r²SCAN+rVV10 predicts that the (101̄0) surface plane of iridium trifluoride (IrF₃) (R3̄c) (5.7 Å thick) (remark: doubtful: it includes the strain energy of another functional's geometry) has a surface energy per unit area of 1.74 J/m^2. HSE03 predicts that the (1 1 0) surface plane of Hf₅Zn (P4/mmm) (6.7 Å thick) has a work function of 4.13 eV. DFT-HSE06 gives the (1 1 0) surface plane of ZrNb₂Mo (P4/mmm) (9.1 Å thick) a DOS near E_F (about ±0.2 eV) of 0.682 states/eV per atom. DFT-HSE06 predicts that the (1 1 0) surface plane of La₄YSe₅ (I4/mmm) (6.0 Å thick) (remark: doubtful: it includes the strain energy of another functional's geometry) has a surface energy per unit area of 0.43 J/m^2. DFT-HSE06 gives Cs₃RbCa₂H₈ (Amm2) an average electron effective mass of 0.70 mₑ. DFT-HSE06 predicts that BaNiSi (P4/nmm) (remark: doubtful: it includes the strain energy of another functional's geometry) has a ΔE_f of -0.49 eV per atom. DFT-HSE06 predicts that CsAsF4 (C2) has a theoretical bandgap energy of 6.24 eV. DFT-HSE06 predicts that α-neodymium metaborate has a maximum site-projected spin moment of 2.901 μ_B. DFT-HSE06 predicts that the (101̄0) surface plane of Cu₄Al (P3̄m1) (9.1 Å thick) has a DOS near E_F (about ±0.2 eV) of 0.255 states/eV per atom. WC gives VMn2Zn (P4/mmm) (remark: doubtful) a DOS near E_F (about ±0.4 eV) of 0.629 states/eV per atom, an electron spin polarization in an energy window around E_F of -21.19 % and a maximum site-projected spin moment of 2.632 μ_B. rev-vdW-DF2 gives the neutral Te vacancy (site 5 of 5) in Cd₃Zn₃STe₅ (P1) (24-atom supercell, referenced to the pure elements) (remark: doubtful: it includes the strain energy of another functional's geometry) an E_form of 2.51 eV. DFT-r2SCAN predicts that a (112̄0) surface slab of KTl (~11 Å thick, outermost Tl replaced by Hg) (remark: doubtful: the cells may differ in a second way, such as a distortion that only some of them made, so their differences needn't come from the stated change) has a work function of 2.63 eV. DFT-PBEsol gives Sc2Ti2MoAl3 (F222) a ρ of 4.435 g/cm³, an average nearest-neighbour interatomic distance of 2.771 angstrom, an avg. distance from Sc to its 14 NNs of 2.994 angstrom and an avg. distance from Ti to its 14 NNs of 2.987 angstrom. DFT-PBEsol gives SrCa₇N₄H₄ (R3m) a polycrystalline shear modulus in the Voigt-Reuss-Hill approximation of 41.50 GPa, a Hill-averaged Young's modulus of 100.2 GPa, a Sr₂NH–Ca₂NH mixing energy (Fd3̄m endmembers as reference) of 7.874 meV/atom, a Voigt-Reuss-Hill Poisson ratio ν_VRH of 0.207, a speed of sound (longitudinal, polycrystalline) of 6.351 km s⁻¹ and a polycrystalline shear wave velocity of 3.860 km s⁻¹. HSEsol predicts that the (0 0 1) surface plane of NiTi (Pnma) (10.1 Å thick) has a work function of 3.69 eV. GW (G0W0@r²SCAN) predicts that Hf2TiO6 (P42/mnm) has a theoretical minimum vertical band gap of 4.598 eV. DFT-HSE06 predicts that ScBiO₃ (Pnma) has a theoretical bandgap energy of 4.08 eV. DFT-PBEsol gives CaZn₂AlSi (Imm2) a ΔE_f of -0.35 eV per atom. DFT-PBEsol predicts that BaLa₃S₄ (Cmmm) has a DOS near E_F (about ±0.4 eV) of 0.475 states/eV per atom. DFT-PBEsol predicts that the (101̄1) surface plane of Nb₄VSn₂ (R3̄m) (8.0 Å thick) has a net spin moment of 0.00 μ_B/atom. DFT (LDA) gives the neutral Ca vacancy (site 1 of 2) in Ca₈As₅S (I4̄) (supercell size: 28 atoms) a DOS near E_F (about ±0.4 eV) of 0.035 states/eV per atom. MACE-MPA-0 (machine-learned potential) predicts that Sc₃Zn₇Ga₂ (C2/m) has a V/N of 16.6 Å³ per atom. DFT-HSE06 predicts that neutral O at an interstitial site in YNi₁₂ (I4/mmm) (supercell size: 26 atoms) (remark: doubtful) has a net μ_spin per cell of 16.71 μ_B. DFT-r2SCAN predicts that the (1 0 1) surface plane of tungsten digermanide (WGe₂) (I4/mmm) (9.2 Å thick) has a surface energy per unit area of 1.54 J/m^2. DFT-HSE06 gives SrCaIn₂Al₂Te₈ (P422) a unit-cell parameter a of 8.287 angstrom, a unit-cell edge length c of 7.029 angstrom, a ρ of 4.926 g/cm³, an average nearest-neighbour interatomic distance of 2.778 angstrom and an avg. distance from Te to its 2 NNs of 2.725 angstrom. HSEsol gives the (0 0 1) surface plane of Ni₈Ga₂Sb (C2/m) (5.5 Å thick) a theoretical bandgap energy of 0.00 eV. vdW-DF2 predicts that the (001) surface of Na2ThAg2Se4 (C2/m) (6.9 Å film) has a theoretical minimum vertical band gap of 1.218 eV. DFT-PBEsol gives Cs₂Ca₂PAs (P4mm) a theoretical largest energy gap near the Fermi level of 1.580 eV and a theoretical energy gap between occupied and unoccupied states of 1.580 eV. PET-OMAD-S (machine-learned potential) gives WMoGe₂ (P6̄m2) (remark: without LO-TO splitting) a highest-frequency Γ mode without LO–TO splitting of 311 cm-1. DFT-PBEsol gives the (1 1 0) surface plane of TiTa₄W₅ (P4/mmm) (9.0 Å thick) a work function of 4.85 eV. MACE-MPA-0 (machine-learned potential) gives LaSc₅Zn₄ (P4/mmm) (remark: without LO-TO splitting) a highest-frequency Γ mode without LO–TO splitting of 178 cm-1. DD-r²SCANH gives FeVP₂O₈F₂ (P1̄) a theoretical largest energy gap near the Fermi level of 2.608 eV, a theoretical energy gap between occupied and unoccupied states of 2.608 eV and a maximum site-projected spin moment of 4.332 μ_B.